DFT results

Compound	Space group	System	Method	Remark	Result
wurtzite ZnO	P6$_3$mc	substitutional Au impurity at the Zn site, charge state +1, off-center Au, free-carrier scattering neglected, defect concentration 1×10²⁰ cm⁻³, directionally averaged	r2SCAN + T-matrix and Boltzmann transport	this method missed its lab check on dopants that give free carriers; the defect's scattering is probably a little low; sensitive to a small gap between the defect's levels	lattice thermal conductivity at 300 K (with only the defect's force-constant change) 36.3 W/(m K)
rock-salt MgO	-	substitutional B impurity at the O site, charge state 0, 3 unpaired spins, defect concentration 1e20 cm⁻³	PBEsol (partly with r2SCAN force constants) + T-matrix and Boltzmann transport	the same calculation in r2SCAN missed its lab check; leaves out scattering by the defect's spin or reorientation	lattice thermal conductivity at 300 K (with only the defect's mass change) 53.8 W/(m K); lattice thermal conductivity at 300 K (with only the defect's force-constant change) 45.8 W/(m K)
bixbyite In$_2$O$_3$	Ia-3	N interstitial defect, N$_{defect}$ = 1e20 cm^-3, charge state +3, free-carrier scattering omitted	HSE06 (partly with r2SCAN force constants) + T-matrix and Boltzmann transport	the same calculation in r2SCAN missed its lab check on dopants that give free carriers; the defect's scattering is probably a little low; rough, as an atom is too loosely held to be harmonic	lattice thermal conductivity at 300 K (free paths limited by boundaries to 20 nm) 3.13 W/(m K); lattice thermal conductivity at 300 K (free paths limited by boundaries to 100 nm) 4.73 W/(m K); lattice thermal conductivity at 300 K (free paths limited by boundaries to 1000 nm) 7.57 W/(m K)
cubic BN	-	Al interstitial defect, N$_{defect}$ = 1e20 cm^-3, charge state +1, free-carrier scattering omitted	PBEsol (partly with r2SCAN force constants) + T-matrix and Boltzmann transport	the same calculation in r2SCAN missed its lab check on dopants that give free carriers; the defect's scattering is probably a little low; from a small supercell, whose images affect the defect strongly	lattice thermal conductivity at 300 K (free paths limited by boundaries to 20 nm) 48.1 W/(m K); lattice thermal conductivity at 300 K (free paths limited by boundaries to 100 nm) 95.4 W/(m K); lattice thermal conductivity at 300 K (free paths limited by boundaries to 1000 nm) 137 W/(m K)
3C-SiC	-	substitutional Cr impurity at the C site, Q = +2 e, N$_{unpaired}$ = 2, Cr shifted off the lattice site (quasi-interstitial with adjacent vacancy), free-carrier scattering omitted, N$_{defect}$ = 1 x 10^20 cm^-3	PBEsol (partly with r2SCAN force constants) + T-matrix and Boltzmann transport	the same calculation in r2SCAN missed its lab check on dopants that give free carriers; the defect's scattering is probably a little low; leaves out scattering by the defect's spin or reorientation; may not be converged in the phonon mesh; from a small supercell, whose images affect the defect strongly; the force constants are rough; sensitive to a small gap between the defect's levels	lattice thermal conductivity at 300 K (free paths limited by boundaries to 20 nm) 23.2 W/(m K); lattice thermal conductivity at 300 K (free paths limited by boundaries to 100 nm) 40.5 W/(m K); lattice thermal conductivity at 300 K (free paths limited by boundaries to 1000 nm) 56.9 W/(m K)
ZnInGaO$_4$	R3m	substitutional B impurity at the In site, charge state +3, 1 unpaired e⁻, B relaxed off-site, ordered model, free-carrier scattering excluded, N$_d$ = 1×10²⁰ cm⁻³	PBEsol (partly with r2SCAN force constants) + T-matrix and Boltzmann transport	the same calculation in r2SCAN missed its lab check on dopants that give free carriers; the defect's scattering is probably a little low; leaves out scattering by the defect's spin or reorientation; the real, disordered material conducts heat much less well	lattice thermal conductivity at 300 K (perpendicular to c) 15.3 W/(m K); lattice thermal conductivity at 300 K (along c) 11.5 W/(m K)
ZnTe	F-43m	substitutional F impurity at the Te site, defect charge +1, F in a relaxed off-site position, scattering by free carriers excluded, 1e20 defects per cm³	r2SCAN + T-matrix and Boltzmann transport	this method missed its lab check on dopants that give free carriers; the defect's scattering is probably a little low	lattice thermal conductivity at 300 K (free paths limited by boundaries to 20 nm) 2.06 W/(m K); lattice thermal conductivity at 300 K (free paths limited by boundaries to 100 nm) 3.37 W/(m K); lattice thermal conductivity at 300 K (free paths limited by boundaries to 1000 nm) 5.18 W/(m K)
zinc-blende InAs	-	substitutional W impurity at the In site, 1 × 10^20 defects per cm^3, each with charge +1 and 2 unpaired electrons, no phonon scattering by free carriers	r2SCAN + T-matrix and Boltzmann transport	this method missed its lab check on dopants that give free carriers; the defect's scattering is probably a little low; leaves out scattering by the defect's spin or reorientation; the host's gap nearly or wholly closes in this functional	lattice thermal conductivity at 300 K (with only the defect's force-constant change) 18.5 W/(m K)
diamond-cubic Ge	-	substitutional Na, charge state -3, off-site Na (interstitial–vacancy-like), free-carrier scattering neglected, defect concentration 1×10²⁰ cm⁻³	PBEsol (partly with r2SCAN force constants) + T-matrix and Boltzmann transport	the same calculation in r2SCAN missed its lab check on dopants that give free carriers; from a small supercell, whose images affect the defect strongly; the host's gap nearly or wholly closes in this functional; rough, as an atom is too loosely held to be harmonic; sensitive to a small gap between the defect's levels	lattice thermal conductivity at 300 K (with only the defect's mass change) 45.3 W/(m K); lattice thermal conductivity at 300 K (with only the defect's force-constant change) 19.2 W/(m K)
GaSb-I	-	substitutional Ta impurity at the Ga site, charge state 0, 2 unpaired spins, defect concentration 1e20 cm⁻³	PBEsol (partly with r2SCAN force constants) + T-matrix and Boltzmann transport	the same calculation in r2SCAN missed its lab check; leaves out scattering by the defect's spin or reorientation; the host's gap nearly or wholly closes in this functional; sensitive to a small gap between the defect's levels	lattice thermal conductivity at 300 K (free paths limited by boundaries to 20 nm) 3.09 W/(m K); lattice thermal conductivity at 300 K (free paths limited by boundaries to 100 nm) 5.62 W/(m K); lattice thermal conductivity at 300 K (free paths limited by boundaries to 1000 nm) 9.41 W/(m K)
β-Si$_3$N$_4$	-	substitutional Cd impurity at the Si site, N$_{defect}$ = 1e20 cm^-3, charge state -2, free-carrier scattering omitted	PBEsol (partly with r2SCAN force constants) + T-matrix and Boltzmann transport	the same calculation in r2SCAN missed its lab check on dopants that give free carriers; the defect's scattering is probably a little low; this method makes the pure crystal's conductivity far too high	lattice thermal conductivity at 300 K (perpendicular to c) 35.5 W/(m K); lattice thermal conductivity at 300 K (along c) 65.2 W/(m K)
α-Ga$_2$O$_3$	-	substitutional La impurity at the Ga site, charge q = 0, with off-site relaxation of La, avg. over directions	HSE06 (partly with r2SCAN force constants) + T-matrix and Boltzmann transport	the same calculation in r2SCAN missed its lab check; the change in the bonds probably reaches beyond the atoms calculated	lattice thermal conductivity at 300 K (1e17 defects/cm³) 14.7 W/(m K); lattice thermal conductivity at 300 K (1e18 defects/cm³) 14.6 W/(m K); lattice thermal conductivity at 300 K (1e19 defects/cm³) 14.3 W/(m K); lattice thermal conductivity at 300 K (1e20 defects/cm³) 12.1 W/(m K); lattice thermal conductivity at 300 K (1e21 defects/cm³) 7.36 W/(m K)
cubic BAs	F-43m	Ti on B's site, charge -1, 2 unpaired electrons, Ti relaxed off the site, like an interstitial beside a vacancy, no free-carrier scattering, 1e20 defects/cm³	r2SCAN + T-matrix and Boltzmann transport	this method missed its lab check on dopants that give free carriers; leaves out scattering by the defect's spin or reorientation	lattice thermal conductivity at 300 K (free paths limited by boundaries to 20 nm) 13.3 W/(m K); lattice thermal conductivity at 300 K (free paths limited by boundaries to 100 nm) 24.9 W/(m K); lattice thermal conductivity at 300 K (free paths limited by boundaries to 1000 nm) 40.2 W/(m K)
cubic diamond (C)	-	Cu interstitial defect, 1 × 10²⁰ cm⁻³ defects in the -2 charge state, 1 unpaired electron each, excluding scattering by free carriers	HSE06 (partly with r2SCAN force constants) + T-matrix and Boltzmann transport	the same calculation in r2SCAN missed its lab check on dopants that give free carriers; leaves out scattering by the defect's spin or reorientation; from a small supercell, whose images affect the defect strongly	lattice thermal conductivity at 300 K (free paths limited by boundaries to 20 nm) 55.6 W/(m K); lattice thermal conductivity at 300 K (free paths limited by boundaries to 100 nm) 125 W/(m K); lattice thermal conductivity at 300 K (free paths limited by boundaries to 1000 nm) 199 W/(m K)
wurtzite AlN	-	substitutional Si impurity at the N site, charge state +1, 2 unpaired electrons, free-carrier scattering neglected, defect concentration 1 × 10²⁰ cm⁻³, directionally averaged	r2SCAN + T-matrix and Boltzmann transport	this method missed its lab check on dopants that give free carriers; the defect's scattering is probably a little low; leaves out scattering by the defect's spin or reorientation	lattice thermal conductivity at 300 K (with only the defect's force-constant change) 92.6 W/(m K)
cubic BP	-	substitutional Cr impurity at the B site, N$_{defect}$ = 1e20 cm^-3, charge state -1, free-carrier scattering omitted	PBEsol (partly with r2SCAN force constants) + T-matrix and Boltzmann transport	the same calculation in r2SCAN missed its lab check on dopants that give free carriers; from a small supercell, whose images affect the defect strongly	lattice thermal conductivity at 300 K (with only the defect's mass change) 219 W/(m K); lattice thermal conductivity at 300 K (with only the defect's force-constant change) 229 W/(m K)
zinc-blende InP	F-43m	substitutional K impurity at the In site, q = -2, K relaxed off-site, no electron–phonon scattering	HSE06 (partly with r2SCAN force constants) + T-matrix and Boltzmann transport	the same calculation in r2SCAN missed its lab check on dopants that give free carriers; the defect's scattering is probably a little low	lattice thermal conductivity at 300 K (1e17 defects/cm³) 70.2 W/(m K); lattice thermal conductivity at 300 K (1e18 defects/cm³) 61.0 W/(m K); lattice thermal conductivity at 300 K (1e19 defects/cm³) 38.4 W/(m K); lattice thermal conductivity at 300 K (1e20 defects/cm³) 18.2 W/(m K); lattice thermal conductivity at 300 K (1e21 defects/cm³) 6.75 W/(m K)
AlSb	F-43m	Ti on Al's site, charge -1, 2 unpaired electrons, no free-carrier scattering	PBEsol (partly with r2SCAN force constants) + T-matrix and Boltzmann transport	the same calculation in r2SCAN missed its lab check on dopants that give free carriers; the defect's scattering is probably a little low; leaves out scattering by the defect's spin or reorientation	lattice thermal conductivity at 300 K (1e17 defects/cm³) 40.7 W/(m K); lattice thermal conductivity at 300 K (1e18 defects/cm³) 40.1 W/(m K); lattice thermal conductivity at 300 K (1e19 defects/cm³) 35.5 W/(m K); lattice thermal conductivity at 300 K (1e20 defects/cm³) 21.8 W/(m K); lattice thermal conductivity at 300 K (1e21 defects/cm³) 9.13 W/(m K)
wurtzite GaN	-	Fe interstitial defect, q = +3, S = 5/2, without phonon–carrier scattering, orientational average	PBEsol (partly with r2SCAN force constants) + T-matrix and Boltzmann transport	the same calculation in r2SCAN missed its lab check on dopants that give free carriers; the defect's scattering is probably a little low; leaves out scattering by the defect's spin or reorientation	lattice thermal conductivity at 300 K (1e17 defects/cm³) 224 W/(m K); lattice thermal conductivity at 300 K (1e18 defects/cm³) 218 W/(m K); lattice thermal conductivity at 300 K (1e19 defects/cm³) 179 W/(m K); lattice thermal conductivity at 300 K (1e20 defects/cm³) 95.1 W/(m K); lattice thermal conductivity at 300 K (1e21 defects/cm³) 38.7 W/(m K)
zinc-blende GaP	-	substitutional Ru impurity at the Ga site, N$_{defect}$ = 1e20 cm^-3, charge state +1, free-carrier scattering omitted	r2SCAN + T-matrix and Boltzmann transport	this method missed its lab check on dopants that give free carriers	lattice thermal conductivity at 300 K (with only the defect's mass change) 75.6 W/(m K)
rutile SnO2	P42/mnm	Be on Sn's site, charge -2, Be relaxed off the site, no free-carrier scattering, 1e20 defects/cm³, averaged over directions	PBEsol (partly with r2SCAN force constants) + T-matrix and Boltzmann transport	the same calculation in r2SCAN missed its lab check on dopants that give free carriers; the defect's scattering is probably a little low	lattice thermal conductivity at 300 K (free paths limited by boundaries to 20 nm) 7.99 W/(m K); lattice thermal conductivity at 300 K (free paths limited by boundaries to 100 nm) 12.3 W/(m K); lattice thermal conductivity at 300 K (free paths limited by boundaries to 1000 nm) 17.3 W/(m K)
zinc-blende ZnSe	F-43m	B on Se's site, charge -1, 2 unpaired electrons, no free-carrier scattering, 1e20 defects/cm³	PBEsol (partly with r2SCAN force constants) + T-matrix and Boltzmann transport	the same calculation in r2SCAN missed its lab check on dopants that give free carriers; the defect's scattering is probably a little low; leaves out scattering by the defect's spin or reorientation; from a small supercell, whose images affect the defect strongly	lattice thermal conductivity at 300 K (free paths limited by boundaries to 20 nm) 3.22 W/(m K); lattice thermal conductivity at 300 K (free paths limited by boundaries to 100 nm) 6.03 W/(m K); lattice thermal conductivity at 300 K (free paths limited by boundaries to 1000 nm) 10.2 W/(m K)
Si-I	-	substitutional Rh, N$_{defect}$ = 1e20 cm^-3, charge state -1, free-carrier scattering omitted	r2SCAN + T-matrix and Boltzmann transport	this method missed its lab check on dopants that give free carriers; rough, as its electronic state depends on the k-points; its structure depends on the supercell's size	lattice thermal conductivity at 300 K (free paths limited by boundaries to 20 nm) 11.9 W/(m K); lattice thermal conductivity at 300 K (free paths limited by boundaries to 100 nm) 20.5 W/(m K); lattice thermal conductivity at 300 K (free paths limited by boundaries to 1000 nm) 27.4 W/(m K)
zinc-blende AlP	-	H interstitial defect, N$_{defect}$ = 1e20 cm^-3, charge state -1, free-carrier scattering omitted	HSE06 (partly with r2SCAN force constants) + T-matrix and Boltzmann transport	the same calculation in r2SCAN missed its lab check on dopants that give free carriers; the defect's scattering is probably a little low; rough, as an atom is too loosely held to be harmonic	lattice thermal conductivity at 300 K (free paths limited by boundaries to 20 nm) 11.0 W/(m K); lattice thermal conductivity at 300 K (free paths limited by boundaries to 100 nm) 21.8 W/(m K); lattice thermal conductivity at 300 K (free paths limited by boundaries to 1000 nm) 33.0 W/(m K)
alpha-Al$_2$O$_3$	R-3c	Si interstitial defect, q = +2, w/o free-carrier scattering, directional avg.	HSE06 (partly with r2SCAN force constants) + T-matrix and Boltzmann transport	the same calculation in r2SCAN missed its lab check on dopants that give free carriers; the defect's scattering is probably a little low	lattice thermal conductivity at 300 K (1e17 defects/cm³) 37.3 W/(m K); lattice thermal conductivity at 300 K (1e18 defects/cm³) 37.0 W/(m K); lattice thermal conductivity at 300 K (1e19 defects/cm³) 34.8 W/(m K); lattice thermal conductivity at 300 K (1e20 defects/cm³) 24.4 W/(m K); lattice thermal conductivity at 300 K (1e21 defects/cm³) 11.3 W/(m K)
monoclinic HfO$_2$	P2$_1$/c	F interstitial defect, defect charge -1, conc. 1E20 cm-3, w/o free-carrier scattering, directional avg.	HSE06 (partly with r2SCAN force constants) + T-matrix and Boltzmann transport	the same calculation in r2SCAN missed its lab check on dopants that give free carriers; the defect's scattering is probably a little low; the host's anharmonic force constants fit less well than usual	lattice thermal conductivity at 300 K (with only the defect's force-constant change, as if it had no mass) 10.9 W/(m K)
monoclinic ZrO$_2$	P2$_1$/c	substitutional H impurity at the O site, O site with CN = 3, q = -1, defect conc. 1E20/cm3, excl. free-carrier scattering, direction-averaged	HSE06 (partly with r2SCAN force constants) + T-matrix and Boltzmann transport	the same calculation in r2SCAN missed its lab check on dopants that give free carriers; the defect's scattering is probably a little low; the change in the bonds probably reaches beyond the atoms calculated; the host's anharmonic force constants fit less well than usual	lattice thermal conductivity at 300 K (free paths limited by boundaries to 20 nm) 4.58 W/(m K); lattice thermal conductivity at 300 K (free paths limited by boundaries to 100 nm) 6.48 W/(m K); lattice thermal conductivity at 300 K (free paths limited by boundaries to 1000 nm) 8.40 W/(m K)
zinc-blende GaAs	F-43m	substitutional Pt impurity at the Ga site, defects of charge +1, ignoring scattering from mobile carriers	r2SCAN + T-matrix and Boltzmann transport	this method missed its lab check on dopants that give free carriers; the defect's scattering is probably a little low; rough, as its electronic state depends on the k-points; rough, as its distortion may be an artifact of one k-point; sensitive to a small gap between the defect's levels	lattice thermal conductivity at 300 K (1e17 defects/cm³) 42.0 W/(m K); lattice thermal conductivity at 300 K (1e18 defects/cm³) 38.9 W/(m K); lattice thermal conductivity at 300 K (1e19 defects/cm³) 28.9 W/(m K); lattice thermal conductivity at 300 K (1e20 defects/cm³) 13.1 W/(m K); lattice thermal conductivity at 300 K (1e21 defects/cm³) 3.43 W/(m K)